| crystal | space group | system | theory | remark | result |
|---|---|---|---|---|---|
| hydroxylated monoclinic HfO2(-111), with 2.3 terminal OH and 2.3 bridging OH per nm² | - | band of the Hf-O stretch of OH bonded to two Hf (mixed with the bend of OH bonded to two Hf; one mode per cell) at the reacting site after the step O-H* + O-Hf(OH)3* → (O)2Hf(OH)2* + H2O (earlier: HfCl4 binds at O-H and loses Cl as HCl, then H2O replaces the grafted group's Cl with OH, releasing HCl (three times)), 1.3 nm² cell | DFT-PBEsol | such values missed their lab check in r2SCAN+rVV10; the product may have lower forms | harmonic wavenumber 578 cm-1 |
| hafnon (hafnium(IV) silicate) | - | substitutional vanadium on the Hf site, charge -2, spin 3/2, about C2v symmetry, nucleus: Si with 4 O at 1.60 to 1.64 Å, 3.49 Å from the atom with the most spin, mean of 2 alike | PBEsol on HSE06 geometries | the isotropic part lacks core polarization | isotropic ²⁹Si hyperfine coupling a -2.25 MHz; axial ²⁹Si hyperfine coupling b (A∥ = a + 2b) -0.33 MHz |
| O vacancy with 2 N in place of 2 O beside it near the interface of amorphous HfO2 on amorphous In2O3 | - | distance from interface 1 into the amorphous In2O3: 2.4 Å | DFT-r2SCAN | one site in one model; one charge is only metastable; the glass itself may hold the carrier; the defect moves or rebonds away from this site; includes a wider rearrangement of the stack; an unsure charge correction; the same calculation in HSE06 missed its lab check | transition level above valence band of amorphous In2O3 (+5/0) 1.22 eV |
| YAl3N4 | Cm | Bi on Y's site, an ordered alloy | r²SCAN with HSE06 band edges | a charge may not be stable | lowest stable charge -1 e |
| reorganized form of the bare monoclinic ZrO2 (001) facet after HBr adsorption to a coverage of 2.8 nm⁻² | - | reaction HBr(g) → HBr(surface, split or whole), 1.07 nm^2 surface supercell | r²SCAN+rVV10 | not checked against measurements; a rebuilt layer, which a real surface needn't reach | mean reaction energy (from zero up to this coverage) -2.19 eV; mean reaction energy (from 0.9 per nm² up to this coverage) -1.84 eV |
| c-boron nitride | - | Mg_B–Si_B complex, global-minimum configuration found for each charge state | DFT-HSE06 | a charge isn't stable at this strain; not checked against measurements | transition level above the valence band top at +2% biaxial strain in the (001) plane in the most favourable orientation (+1/0) -0.059 eV |
| Si_Zn-doped Zn2SnO4 (P4122) at 6.25% site fraction, 1.5×10²¹ Si/cm³ | - | ordered array of neutral impurities, 4 nearest-neighbor O, pure host's r2SCAN lattice, local symmetry 2, spin-orbit coupling neglected | HSE06 on r²SCAN geometries | not checked against measurements; another form is close in energy, and other methods may prefer it | Fermi level above the conduction band edge 2.011 eV |
| amorphous oxide of In and Zn in the atomic ratio 1:2 | - | O atom (neighbours Zn at 1.85 Å (which has 3 O), Zn at 1.97 Å (4 O), In at 2.11 Å (5 O), In at 2.46 Å (6 O)), 1 eV broadening applied, energies calibrated with the experimental ZnO peak, for defect-free quenched realization 7 after reorganising to a lower-energy structure | LAK with a full core hole on r²SCAN geometries | not checked against measurements; a learned potential made the glass | peak cross-section of the O K-edge absorption (1st of 3 peaks) 0.75 Mb; peak cross-section of the O K-edge absorption (2nd of 3 peaks) 0.87 Mb; peak cross-section of the O K-edge absorption (3rd of 3 peaks) 0.38 Mb |
| α-cristobalite SiO2(101) with a single-silanol density of 4.9 nm⁻² | - | band of the bend of CH bonded to two C and Hf (mixed with the C-C stretch of CH bonded to two C and Hf; the 4th highest in wavenumber of 6 such; 4 modes per cell) at the reacting site after the step O-H* + HfCp2Cl2 → O-Hf(C5H5)2Cl* + HCl, supercell cross-section 1.6 nm² | rev-vdW-DF2 | not checked against measurements; the product may have lower forms | infrared intensity (per cell, field normal to the surface) 27 km/mol |
| Sb on the Si site of a Si dangling bond with back bonds to two C and one N, near the interface of nitrided SiO2 on (11-20) 4H-SiC | - | Δz = 0.7 Å into 4H-SiC from interface 2 | DFT-HSE06 | one site in one model; not checked against measurements | passivation reaction energy (negative if exothermic) exchanging atoms with rhombohedral Sb and Si (Fermi level at mid-gap of 4H-SiC) 0.38 eV |
| bare ruthenium (0001) substrate | - | band of the up-and-down vibration of H bonded to three Ru (one mode per cell) at the reacting site after the step NH2* → NH* + H* (earlier: NH2 is adsorbed alone), supercell cross-section 1.0 nm² | rev-vdW-DF2 | not checked against measurements; the product may have lower forms | infrared intensity (per cell, field normal to the surface) 0.2 km/mol |
| hydroxylated α-Al2O3(1-102), with 4.1 terminal OH and 4.1 bridging OH per nm² | - | surface Al atom (bonded to 4 O, and to O of the adsorbate; 0.7 Å below the adsorbate-free surface's top heavy atom) beside intact adsorbed acetic acid, coverage 0.82 per nm² | r²SCAN ΔSCF on r²SCAN+rVV10 geometries | its calibration, in a metal, may not carry over; a bond of the surface opens | core-level Al 2p3/2 binding energy (from the vacuum level of the adsorbate-free surface, calibrated to one measured line) 79.73 eV |